DFT results

With one-shot HSE06 on r2SCAN+rVV10 orbitals and geometries, we obtain for an unsupported ultrathin film of rutile-phase TiO2 (P42/mnm) consisting of 6 cation planes parallel to (110) ((2×1) slab cell, clean, 2 Dy-for-Ti substitution and 1 V_O per 38 Å² surface unit cell, dopants at the slab centre) (remark: not checked against measurements) a solution energy (taking up bixbyite Dy2O3 and giving off rutile TiO2) of 0.698 eV per Dy. With r2SCAN+rVV10, we obtain for a free-standing (101) film of 6 cation layers cut from tetragonal (P42/nmc) Hf0.5Zr0.5O2 (indexed on a 3.6 × 3.6 × 5.2 Å cell, Hf and Zr in alternate planes, bare, doped with 2 Dy for Hf and 1 O vacancy per 45 Å² cell, dopants in the middle layers) (remark: not checked against measurements; the doped film is only metastable; includes a rearrangement of a face) a solution energy per Dy from bixbyite-type (C-type) Dy2O3, precipitating monoclinic HfO2 of -0.214 eV per Dy and a magnitude of the dopant-induced change in the vacuum potential step across the slab of 0.46 eV.